Simulation summary

Within HSE06 on r²SCAN geometries, an O atom (bonded to 1 Ga and 3 Zn; 3.07 Å from the defect) at an O vacancy (charge 0; the missing O was bonded to 1 Ga and 3 Zn; nearest metals Zn at 1.5 Å, Zn at 1.6 Å, Zn at 1.6 Å, Ga at 2.6 Å and Zn at 3.2 Å) in amorphous Ga-Zn oxide (Ga:Zn = 1:5) (remark: such values missed their lab check; a learned potential made the glass) is found to have a ¹⁷O quadrupolar coupling constant C_Q of -3.07 MHz.
Within PBEsol ΔSCF on r²SCAN+rVV10 geometries, a surface Hf atom (bonded to 6 O, and to Cl of the adsorbate; 0.8 Å below the adsorbate-free surface's top heavy atom; one of 4 alike) beside reacted NbCl5 (split into Cl4Nb (on Hf and O) and Cl (on Hf)) on bare, unpassivated (-111) surface of the monoclinic polymorph of HfO₂ (at a coverage of 0.76/nm²) (remark: its lab check passed, but had no case like this; its calibration, in a metal, may not carry over; other products may be lower; less sure for a transition metal in a compound) is found to have an E_B(Hf 4f7/2) (adsorbate-free surface E_vac = 0, calibrated to one experimental line) of 21.27 eV.
The reaction O-H* + O-Hf(OH)3* → (O)2Hf(OH)2* + H2O (condensation; following O-H* + HfCl4 → O-HfCl3* + HCl and then O-HfCl3* + H2O → O-HfCl2(OH)* + HCl and then O-HfCl2(OH)* + H2O → O-HfCl(OH)2* + HCl and then O-HfCl(OH)2* + H2O → O-Hf(OH)3* + HCl; the grafted Hf is bonded to one O and two OH of the surface) on OH-terminated α-Al₂O₃(0001) with a bridging-OH coverage of 15.3 per nm² (cell cross-section 1.37 nm² parallel to the surface) was studied in RPBE//r²SCAN+rVV10 (remark: not checked against measurements; the path ends above the lowest product, and the step's own rise may be far lower), where its overall energy barrier including desorption (largest rise from any state to a later one) equals 1.11 eV.
A Nb substitutional on Ni in NiSi₂ (space group Fm-3m) (chemical potentials bounded by the elemental phases or spontaneous vacancy formation, competing compounds not considered) was studied in PBEsol on r²SCAN geometries (remark: not checked against measurements), where its Nb impurity formation energy in the Ni-rich limit, referenced to bulk Nb equals 2.85 eV and its Nb impurity formation energy in the Si-rich limit, referenced to bulk Nb equals 1.50 eV.
The reaction HBr(g) → HBr(surface, split or whole) on rearranged configuration of clean monoclinic ZrO₂(001) after HBr adsorption at 8.4 molecules/nm² (simulation cell with a 1.07 nm² cross-section parallel to the surface) was studied in r²SCAN+rVV10 (remark: not checked against measurements; a rebuilt layer, which a real surface needn't reach), where its mean ΔE_rxn from zero up to this coverage equals -1.46 eV and its mean energy of reaction for raising the coverage from 5.6 per nm² to this value equals -0.91 eV.
One triplet O2 molecule in amorphous SnO2 (at one cell's bottleneck, centred 1.37 Å from the nearest atom of the undisturbed glass, closest contact O to Sn 2.18 Å) was studied in PBE0-D3(BJ) on r²SCAN+rVV10 geometries (remark: not checked against measurements; a learned potential made the glass; bonds of the glass change; the search can miss sites where the gas takes an electron or reacts; what the saddle joins is unconfirmed; the barrier is only a lower bound for its path; the gas is partly an ion, which semilocal DFT favours; some of the gas's spin passes to the glass; a lower path may be missing), where its E_a for permeation (highest transition state on the easiest route through the glass vs. the free gas) equals 5.11 eV and its E_a for diffusion (highest transition state on the easiest route through the glass vs. the most stable site) equals 3.18 eV.
H loss from Si₃H₈* to form SiH₃SiH₂SiH₂* and H* on the Si-terminated (111) facet of C54-type TiSi₂ already bearing 15.4 F adatoms per nm² (1.36 nm² of surface per periodic cell) was studied in rev-vdW-DF2 (remark: this method missed its lab check on clean surfaces' barriers; the layer has a lower arrangement that the search missed; the surface itself rearranges; counts from the reactant's rearranged layer; may include a further rebuilding of the surface), where its transition-state energy relative to the gas-phase reactant equals 1.12 eV.
the reaction Ni(iPr-amd)2(g) + SiH3Cl(g) → NiSi(s) + 2 CH3CH(CH3)NCHCH3(g) + 4/3 CH3CCH(g) + 2 HCN(g) + 10/3 H2(g) + HCl(g) (iPr-amd: N,N'-diisopropylacetamidinate) was studied in rev-vdW-DF2 (remark: this method missed its lab check, putting depositions too far uphill), where its reaction energy without zero-point or thermal corrections equals 6.46 eV, its reaction free energy at 200 °C with each gas at 1 bar equals -0.13 eV, its reaction free energy at 300 °C with each gas at 1 bar equals -1.29 eV and its reaction free energy at 400 °C with each gas at 1 bar equals -2.46 eV.